Simulation summary

Compound; Space group; Case; Functional; Remark; Result
Y2FePt3Ge4; P-4m2; iridium incorporated on the platinum sublattice (4-fold site), 1 out of 12; MACE-MPA-0 (machine-learned potential); -; substitution energy 0.28 eV
Hf2ZrSeTe5; P3m1; Nb substituting for Hf (next to 6 Te), 1 in 8; r²SCAN+D3(BJ); -; "lattice constant a 3.908 Å; lattice constant c 20.05 Å; mean distance from the doped site to its 6 nearest neighbours 2.835 Å; change in volume per atom -1.350 %"
BaSr8Ca4; I4/m; -; SevenNet-l3i5 (machine-learned potential); -; volume 51.1 Å³ per atom
ordered In0.6Ga0.4Te; I4/mmm; (100) slab, slab thickness = 8.6 Å; HSE12; -; work function 4.66 eV
MgCo4Ge6; I-42m; (001) surface, 8.6 Å film; vdW-DF3-opt2; doubtful; work function 5.10 eV
SrMg2I6; C2/m; two-dimensional structure, 2-layer-thick film; LDA; -; electron affinity 2.97 eV
MgLaSb2; P4/nmm; neutral magnesium monovacancy, supercell of 32 atoms; HSEsol; -; density of states within about 0.4 eV of the Fermi level 0.296 states/eV per atom
TiTa2NbC4; P4/mmm; (110) slab, slab thickness = 4.4 Å; r²SCAN; -; calculated band gap 0.00 eV
MnNi14As; P4/mmm; neutral nickel monovacancy (site 1 of 5), supercell of 32 atoms; r²SCAN; -; "density of states within about 0.4 eV of the Fermi level 0.923 states/eV per atom; spin polarisation near the Fermi level -60.04 %; largest spin moment on one atom 3.631 μB"
Be6NiZn; R-3m; gallium incorporated on the beryllium sublattice (next to 10 Be, 1 Ni and 3 Zn), 1 out of 24; PBEsol; doubtful; substitution energy 0.74 eV
Pt4GaSn; P4/mmm; -; r²SCAN; -; "lattice constant a 3.948 Å; lattice constant c 6.912 Å"
Cu2MnZrS4; Fmm2; cadmium incorporated on the copper sublattice, 1 out of 8; DD-r²SCANH; -; "calculated gap between filled and empty levels 0.829 eV; net spin moment of the cell 1 μB; largest spin moment on one atom 4.241 μB"